First-principles data

We ran r2SCAN+rVV10 on CrCo2S4 [P-42m, no. 111] (remark: doubtful) and found that its formation energy per atom is -0.56 eV atom⁻¹.
When In4CuNi [P4/mmm, no. 123] is calculated with DFT (PBEsol), the formation energy per atom is -0.09 eV atom⁻¹.
When BeKSb [P63/mmc, no. 194] is calculated with r2SCAN+SOC (remark: doubtful: it includes the strain energy of another functional's geometry), the formation energy per atom is -0.35 eV atom⁻¹.
Measurements on Pb3O4 (P42/mbc) find a formation enthalpy of -718 kJ/mol (298 K). We ran DFT (LDA) on Pb3O4 [Pbam, no. 55] (remark: doubtful: it includes the strain energy of another functional's geometry) and found that its formation energy per atom is -1.26 eV atom⁻¹.
We ran DFT (r2SCAN) on ScAsSe3 [P21/m] and found that its formation energy per atom is -1.00 eV atom⁻¹.
We ran MACE-MPA-0 (machine-learned potential) on ordered LiBaP0.5As0.5 [P-6m2, no. 187] and found that its formation energy per atom is -0.94 eV atom⁻¹.
We ran DFT (PBEsol) on WVZrSnS8 [P-1] and found that its formation energy per atom is -0.83 eV atom⁻¹.
When AuInSb [R-3m] is calculated with MACE-MPA-0 (machine-learned potential), the formation energy per atom is -0.11 eV atom⁻¹.
We ran hybrid DFT (HSE06) on ZnTi4C2P [P-6m2, no. 187] and found that its formation energy per atom is -0.90 eV atom⁻¹.
When Zn2Pd3CdMg2 [Immm, no. 71] is calculated with DFT (r2SCAN), the formation energy per atom is -0.52 eV atom⁻¹.
We ran DFT (LDA) on AuAgBr6 [P312] and found that its formation energy per atom is -0.39 eV atom⁻¹.
We ran DFT (LDA) on Ga2BP3 [I-4m2] and found that its formation energy per atom is -0.20 eV atom⁻¹.
We ran DFT (r2SCAN) on ordered AuSeBr0.75Cl0.25 [P1, no. 1] and found that its formation energy per atom is -0.25 eV atom⁻¹.
We ran DFT (r2SCAN) on Pb3SnO6 [R-3] and found that its formation energy per atom is -1.30 eV atom⁻¹.
We ran PET-OMAD-S (machine-learned potential) on BeLiP [R-3m, no. 166] and found that its formation energy per atom is -0.55 eV atom⁻¹.
When ordered Cd0.25Zn0.75Se0.25S0.5Te0.25 [Cm, no. 8] is calculated with PET-OMAD-S (machine-learned potential), the formation energy per atom is -0.57 eV atom⁻¹.